At the r2SCAN ΔSCF on r2SCAN+rVV10 geometries level, an I atom (bonded to Si, and to Si of the surface) of intact adsorbed SiI4 on unpassivated silicon (100) in the p(2×2) tilted-dimer structure (coverage 0.85 per nm²) (remark: not checked against measurements; at best metastable, as a reacted form is lower) shows an I 3d5/2 core-level shift with respect to Si-bound I in gaseous SiI4 of -0.83 eV, an I 3d5/2 binding-energy shift excluding final-state relaxation, relative to I bound to Si in gaseous SiI4 of 1.34 eV and an I 3d5/2 BE shift due to final-state effects, referenced to I bound to Si in SiI4 vapor of -2.17 eV.
At the r2SCAN ΔSCF on r2SCAN+rVV10 geometries level, an I atom (bonded to Hf; accepting an H bond from O; one of 3 alike) of intact adsorbed HfI4 on OH-terminated amorphous HfO2 (6.7 OH nm⁻²) (coverage 0.84 per nm²) (remark: not checked against measurements; one small patch, and a learned potential made the glass) shows an I 3d5/2 core-level shift with respect to Hf-bound I in gaseous HfI4 of -2.83 eV, an I 3d5/2 binding-energy shift excluding final-state relaxation, relative to I bound to Hf in gaseous HfI4 of -1.94 eV and an I 3d5/2 BE shift due to final-state effects, referenced to I bound to Hf in HfI4 vapor of -0.89 eV.
At the PBEsol ΔSCF on r2SCAN+rVV10 geometries level, an I atom (bonded to Al of the surface) of reacted HfI4 (split into HfI3 (on Al and O) and I (on Al)) on clean α-Al2O3(0001) (coverage 0.73 per nm²) (remark: not checked against measurements; other products may be lower) shows an I 3d5/2 core-level shift with respect to Hf-bound I in gaseous HfI4 of -2.61 eV.
At the RPBE ΔSCF on r2SCAN+rVV10 geometries level, an I atom (bonded to 3 Ir of the surface) of reacted HI (split into I (on Ir) and H (on Ir)) on clean Ir(111) (coverage 0.98 per nm²) (remark: not checked against measurements; other products may be lower) shows a ΔBE(I 3d5/2) vs. I bonded to H in HI(g) (adsorbate-free surface work function Φ added) of -2.22 eV.